Computed values

1. 4H-SiC (space group P63mc), interstitial H, net spin 1 μB at charge 0 and 0 μB at charge -1, in a metastable form at charge -1: r²SCAN (remark: one charge is never the lowest (negative U); this method missed its lab check) acceptor ionization energy (-1/0) 0.85 eV, (-1/0) level's depth below the conduction band minimum 1.76 eV
2. gas-phase dissociative electron attachment e⁻ + iBu → Me2C=CH2 + H⁻, parent molecule: isobutyl radical: r2SCAN-D4//ωB97X-D3(BJ) (remark: not checked against measurements) E_th (thermochemical, 0 K) 0.76 eV
3. SiH on Ni-terminated delta-Ni₂Si(100), cell setting b < a < c, 1.05 nm² cell: rev-vdW-DF2 (remark: not checked against measurements; lies above a mixture of thinner and denser layers in rev-vdW-DF2) integral formation energy per adsorbate at 3.8 nm⁻², SiH₄(g)/H₂(g) references -0.96 eV, integral formation energy per adsorbate at 5.7 nm⁻², SiH₄(g)/H₂(g) references -0.95 eV
4. gaseous SnHEt2, name: diethylhydridotin: PBE0-D3(BJ)//ωB97X-D3(BJ) (remark: not checked against measurements) IE_v 7.27 eV, adiabatic ionisation energy 6.48 eV, E(neutral) − E(anion) with both at the neutral equilibrium geometry 0.96 eV, adiabatic electron affinity (AEA) 1.57 eV, vertical detachment energy of the anion 1.94 eV